LDA on r2SCAN+rVV10 geometries gives a vacuum-separated ZrO2 (001) slab containing 4 cation planes and constructed from the non-centrosymmetric orthorhombic structure (space group Pca2_1) (P_s along c, 1 × (OH⁻ on the + face, H⁺ on the − face) adsorbed per cell of area 27 Å²) (remark: not checked against measurements) a surface energy σ (mean of both faces, relative to the crystal and free H2O at 0 K) of 1.2 J/m2, an energy with respect to the bulk monoclinic (P21/c) phase and isolated H2O at 0 K of 557.7 meV per cation and a bulk energy of the parent phase with respect to monoclinic P21/c bulk of 40.1 meV per cation.
r2SCAN on r2SCAN+rVV10 geometries predicts that a free-standing (110) slab of monoclinic (P21/c) Hf0.5Zr0.5O2 with 8 cation layers (Hf and Zr on alternating planes, each surface covered with 4 H2O per 38 Å² cell) (remark: the same calculation in r2SCAN+rVV10 missed its lab check) has a surface energy σ (mean of both faces, relative to the crystal and free H2O at 0 K) of -0.6 J/m2 and a ΔE per adsorbed H2O with respect to the clean film (negative when adsorption is favored) of -1.317 eV.
r2SCAN on r2SCAN+rVV10 geometries predicts that a free-standing (101) film of 8 cation layers cut from polar orthorhombic (Pca21) HfO2 (polar axis c, at +1.5% biaxial strain, with 1 × (OH⁻ added on the positive face and H⁺ added on the negative face) per 37 Å² cell) (remark: not checked against measurements) has a surface energy σ (mean of both faces, relative to the equally strained crystal and free H2O at 0 K) of 1.4 J/m2, an energy relative to the bulk monoclinic (P21/c) phase without strain and free H2O at 0 K of 471.2 meV per cation, an energy of the corresponding bulk at the same strain with respect to unstrained monoclinic (P21/c) bulk of 74.1 meV per cation and a H2O adsorption energy per pair of charges placed on the faces, relative to the clean slab (negative if exothermic) of -3.072 eV.